First-principles data

In2SeS (P2/m) was studied in rVV10, where its E_f equals -0.54 eV atom⁻¹. Within DFT-HSE06, Mg7S2Se3Te2 (#160) is found to have an E_f of -1.31 eV atom⁻¹. CrAu5 intermetallic (#65) was studied in DFT-HSE06, where its E_f equals -0.09 eV atom⁻¹. the lanthanum palladium arsenide LaPdAs (#216) was studied in DFT-r2SCAN, where its E_f equals -1.22 eV atom⁻¹. the indium bismuth telluride InBiTe2 (#12) was studied in MACE-MPA-0 (machine-learned potential), where its E_f equals -0.18 eV atom⁻¹. Within DFT-r2SCAN, the copper cadmium iodide Cu2CdI4 (#111) is found to have an E_f of -0.55 eV atom⁻¹. Within DFT-HSE06, LiNbOsSn intermetallic (#216) is found to have an E_f of -0.43 eV atom⁻¹. Within RPA@r²SCAN, TaAgZnIn intermetallic (#99) is found to have an E_f of 0.02 eV atom⁻¹. CaO6PbSnSr (#7) was studied in MACE-MPA-0 (machine-learned potential), where its E_f equals -2.14 eV atom⁻¹. Within DFT-r2SCAN, the sodium bismuth tin oxide NaBiSn2O6 (#44) is found to have an E_f of -1.69 eV atom⁻¹. Nb4C3N (Cmmm) was studied in DFT-PBEsol, where its E_f equals -0.79 eV atom⁻¹. Within DFT-PBEsol, KGeSb (R3m) is found to have an E_f of -0.26 eV atom⁻¹. the thallium copper telluride TlCuTe (#129) was studied in r²SCAN+rVV10, where its E_f equals -0.15 eV atom⁻¹. BaCa4Bi2O2 (Pmm2) was studied in DFT-HSE06, where its E_f equals -1.79 eV atom⁻¹. the copper cadmium titanium sulfide Cu2CdTiS4 (#121) was studied in DFT-HSE06, where its E_f equals -0.86 eV atom⁻¹. BeHgMg2S3Te3Zn2 (#1) was studied in optPBE-vdW, where its E_f equals -0.76 eV atom⁻¹.